Simulation summary

According to r2SCAN+U, a neutral vacant Ni site in 6H-Ba3NiRu2O9 (nickel-rich environment) has a defect formation energy of 3.5 eV.

According to DFT-r2SCAN, the (100) facet of cubic ordered Cd0.25Zn0.75S in #215 (top layer a half-occupied layer of Zn, then 2 S) has a surface energy of 0.7 J/m2.